A P-on-Si substitution next to a vanadium-on-Si substitution in 4H-SiC (space group P6$_3$mc) (4H polytype, charge 0, spin 1, on the quasi-cubic site of Si and the quasi-cubic site of Si, about C1 symmetry, nucleus: Si with 4 C at 1.84 to 1.90 Å, 3.09 Å from the atom with the most spin, mean of 2 alike) was studied in PBEsol on HSE06 geometries (remark: the isotropic part lacks core polarization), where its Si-29 contact hyperfine constant equals -22.9 MHz and its A$_{dip}$(²⁹Si) (A∥ = A$_{iso}$ + 2A_dip) equals -0.89 MHz.
Within PBEsol on HSE06 geometries, Be on Si's site in diamond cubic Si (space group Fd-3m) (charge -1, spin 1/2, about Cs symmetry, nucleus: Si with 1 Be at 2.33 Å and 3 Si at 2.35 to 2.36 Å, with the most spin) (remark: probably depends on the cell's size; the isotropic part lacks core polarization) is found to have a Si-29 contact hyperfine constant of -59.7 MHz and an A$_{dip}$(²⁹Si) (A∥ = A$_{iso}$ + 2A_dip) of -15.0 MHz.
Within hybrid DFT (HSE06), Ge on Si's site next to P on Si's site in beta-Si3N4 (space group P63/m) (charge 0, spin 1/2, about C1 symmetry, nucleus: Si with 4 N at 1.66 to 1.74 Å, 2.99 Å from the atom with the most spin) (remark: this charge is never the stable one; the isotropic part lacks core polarization) is found to have a Si-29 contact hyperfine constant of -42.0 MHz and an A$_{dip}$(²⁹Si) (A∥ = A$_{iso}$ + 2A_dip) of -3.98 MHz.
A La-on-Hf substitution in HfSiO$_4$ (space group I4$_1$/amd) (charge 0, spin 1/2, about C1 symmetry, nucleus: Si with 4 O at 1.61 to 1.66 Å, 2.85 Å from the atom with the most spin) was studied in PBEsol on HSE06 geometries (remark: the defect's images may have set the spin's place; the isotropic part lacks core polarization), where its Si-29 contact hyperfine constant equals 10.8 MHz and its A$_{dip}$(²⁹Si) (A∥ = A$_{iso}$ + 2A_dip) equals -0.46 MHz.